amorphous SiO$_2$ (4.1 OH/nm²), etch step (*O)2Si(OH)2 + HF(g) → (*O)2SiF(OH) + H2O(g) (HF replacing OH, with a neighbouring group of the surface as the proton's relay), site with one Si atom initially bonded to four O atoms (1.60, 1.63, 1.64, 1.64 Å), 1.45 nm² surface cell / transition-state theory on ωB97M-V//r2SCAN+rVV10 with a CCSD(T) cluster correction (remark: r2SCAN+rVV10 missed its lab check on barriers; one patch of a glass that a learned potential made; one site of one small amorphous model; the surface is metastable, as it has a lower form) / log10 of the rate per empty site in s⁻¹ for gas-phase reactant at 1 Torr crossing the barrier at 250 °C: -1.8 / log10 of the rate per empty site in s⁻¹ for gas-phase reactant at 1 Torr crossing the barrier at 600 °C: -0.4 / log10 of the first-order rate constant in s⁻¹ for reaction of the adsorbed reactant at 25 °C: -5.6 / log10 of the first-order rate constant in s⁻¹ for reaction of the adsorbed reactant at 250 °C: 1.6 / log10 of the first-order rate constant in s⁻¹ for reaction of the adsorbed reactant at 600 °C: 5.3
Si(111) terminated with one H per outermost Si atom, etch step (*Si)SiHF2 + HF(g) → *SiH + SiHF3(g) (HF breaking the last Si-Si back bond), 1.15 nm² supercell / transition-state theory on ωB97M-V//r2SCAN+rVV10 with a CCSD(T) cluster correction (remark: r2SCAN+rVV10 missed its lab check on barriers) / log10 of the rate per empty site in s⁻¹ for gas-phase reactant at 1 Torr crossing the barrier at 25 °C: -21.1 / log10 of the rate per empty site in s⁻¹ for gas-phase reactant at 1 Torr crossing the barrier at 250 °C: -11.0 / log10 of the rate per empty site in s⁻¹ for gas-phase reactant at 1 Torr crossing the barrier at 600 °C: -5.5 / log10 of the first-order rate constant in s⁻¹ for reaction of the adsorbed reactant at 25 °C: -15.7 / log10 of the first-order rate constant in s⁻¹ for reaction of the adsorbed reactant at 250 °C: -4.1
clean Si(001)-2×1, with its top layer of Ge, reaction SiH4(g) → SiH3* + H* (dissociative adsorption) at the two atoms of one dimer (bare Ge and bare Ge), 2.36 nm² cell / transition-state theory on RPBE//r2SCAN+rVV10 (remark: r2SCAN+rVV10 missed its lab check on barriers) / base-10 logarithm of the per-site rate (s⁻¹, per free site) of barrier crossing from the gas at 1 Torr and 400 °C: -2.7 / base-10 logarithm of the per-site rate (s⁻¹, per free site) of barrier crossing from the gas at 1 Torr and 600 °C: -1.3 / base-10 logarithm of the per-site rate (s⁻¹, per free site) of barrier crossing from the gas at 1 Torr and 800 °C: -0.3 / base-10 logarithm of the per-site rate (s⁻¹, per free site) of barrier crossing from the gas at 1 Torr and 1000 °C: 0.3